Calculations on orthorhombic CoPdNiSi$_{6}$ (space group Imm2) with r²SCAN yield a unit-cell parameter a of 3.827 Å, a unit-cell parameter b of 5.585 Å, a unit-cell edge length c of 11.49 Å, a ρ of 5.309 g/cm^3, a ⟨d$_{NN}$⟩ of 2.326 Å and a minimum nearest-neighbour distance of 2.298 Å.
Calculations on cubic GeC$_{7}$ (space group P$\bar{4}$3m) with PET-OMat-S (machine-learned potential) yield a formation enthalpy of 0.69 eV per atom.